Within HSE06, ZnGeO3 (Amm2) (uniaxial [010] strain of +3%, laterally clamped) is found to have a computed bandgap energy of 3.22 eV.

Within evGW@r2SCAN, ZrTi3Ag4In4 (P-43m) (remark: doubtful: the gap is so narrow that the bands may be crossed or inverted) is found to have a computed bandgap energy of 0.08 eV.

TaV2Ga (P4/mmm) was studied in PET-OMAD-S (machine-learned potential), where its bulk modulus K equals 163 GPa.

CoPt5Fe2 (I4/mmm) was studied in LDA+SOC, where its magnetic moment equals 1.18 μ_B/atom.